Ru3NbTaTi (P4mm, tetragonal)
functional: r2SCAN meta-GGA
formation energy from the elements: -0.50 eV/atom

Na2Te3Mo3O16 (C2, monoclinic), neutral O vacancy (site 6 of 8), 24-atom supercell
functional: DD-RSH-CAM
remark: doubtful: the result may have an error that comes from the set-up or the analysis
largest on-site spin moment: 0.546 μB

In2TeMoO8 (Cmmm, orthorhombic), (010) slab, thickness t = 10.4 Å
functional: HISS
E_vac − E_VBM: 6.13 eV

SnNi2Pu2 (P4/mbm, tetragonal), (100) slab, thickness t = 3.5 Å
functional: PBEsol+SOC
remark: not the ground state
net magnetization: 2.03 μB per atom

Cu4FeSeS3 (Cm, monoclinic)
functional: MACE-MPA-0 (machine-learned potential)
incompressibility: 62 GPa

V2Zn3O8 (R-3m, rhombohedral)
functional: PET-OMAD-S+D3(BJ) (machine-learned potential)
incompressibility: 137 GPa
lab value: V2Zn3O8 (kagome staircase, orthorhombic, Cmce): bulk modulus = 120 GPa (XRD under pressure)

Al2Cu3Co2 (R3m, rhombohedral), (11-20) slab, thickness t = 6.5 Å
functional: DFT (PBEsol)
E_vac − E_F: 4.41 eV

MoGeSi (P4/nmm, tetragonal)
functional: r²SCAN+SOC
remark: doubtful: it includes the strain energy of another functional's geometry
formation energy from the elements: -0.31 eV/atom

TaNaOCl4, 2D slab
functional: HSE06 hybrid DFT
computed largest spacing between adjacent energy levels near the Fermi level: 4.163 eV
computed HOMO-LUMO energy gap ΔE_HL: 4.163 eV

CaSr2Ba3 (Cmmm, orthorhombic), neutral O at an interstitial site, 24-atom supercell
functional: r2SCAN meta-GGA
mean density of states in a window of roughly ±0.4 eV centred on E_F: 1.356 states/eV per atom

NiCoCuO4 (Imma, orthorhombic), neutral Co vacancy, 28-atom host supercell, chemical potentials taken from the elemental phases
functional: DFT (PBEsol)
remark: doubtful
E_form: 3.95 eV

RuAgKF6 (P312, trigonal)
functional: DFT (PBEsol)
largest on-site spin moment: 1.234 μB

Co2RhTi (P4/mmm, tetragonal), neutral Ti antisite on the Rh site, 32-atom supercell
functional: vdW-DF-cx
mean density of states in a window of roughly ±0.4 eV centred on E_F: 1.261 states/eV per atom

Pb5Mg3S8 (Amm2, orthorhombic)
functional: r2SCAN meta-GGA
cell length a: 5.822 Å
b: 7.983 Å
lattice constant c: 16.19 Å

In2Ga5GeP2As6 (P1), close pair
functional: r2SCAN meta-GGA
closest separation of the Ge atom pair: 4.053 Å

Cd3S2Te (P3m1, trigonal), neutral Cd antisite on the Te site, 24-atom host supercell, chemical potentials taken from the elemental phases
functional: r²SCAN+rVV10
E_form: 2.95 eV